Simulation summary

amorphous In-Ga-Zn-O (In:Ga:Zn = 5:1:6), Zn atom (neighbours O at 1.89, 1.91, 1.96 and 2.13 Å; nearest metal Zn at 2.74 Å; 2.26 Å from the defect) at interstitial H (charge +1; as a hydroxyl; nearest metals Zn at 2.2 Å, Zn at 2.3 Å, Zn at 2.4 Å, In at 2.8 Å and In at 2.9 Å) by r²SCAN (remark: such values missed their lab check; a learned potential made the glass) -> electric quadrupole interaction constant C_Q(⁶⁷Zn) 28.2 MHz, asymmetry parameter of the nuclear quadrupole interaction 0.71
amorphous In-Ga-Zn-O (In:Ga:Zn = 1:3:6), Zn atom (bonded to 4 O; 3.80 Å from the defect) at an O vacancy holding one H (charge +1; as H on metal; the missing O was bonded to 1 In and 2 Zn; nearest metals Zn at 1.9 Å, In at 2.1 Å, Zn at 2.4 Å, Zn at 3.0 Å and Zn at 3.0 Å) by r²SCAN (remark: such values missed their lab check; a learned potential made the glass) -> electric quadrupole interaction constant C_Q(⁶⁷Zn) 14.7 MHz, asymmetry parameter of the nuclear quadrupole interaction 0.88